Simulation summary

Within PBE, CoAl4 (P-1) is found to have a density of states N(E) averaged over approximately E_F ± 0.4 eV of 0.471 states/eV per atom.
Within PBE, a neutral In antisite on the Sb site (In_Sb) in AlInAsSb (R3m) (simulation box of 28 atoms) is found to have a density of states N(E) averaged over approximately E_F ± 0.4 eV of 0.177 states/eV per atom.
Within optB88-vdW, neutral interstitial N (N_i) in IrSi2 (Fm-3m) (simulation box of 48 atoms) is found to have a density of states N(E) averaged over approximately E_F ± 0.4 eV of 0.349 states/eV per atom.
Within rVV10, HfTi3CN3 (P4/mmm) is found to have a density of states N(E) averaged over approximately E_F ± 0.4 eV of 0.399 states/eV per atom.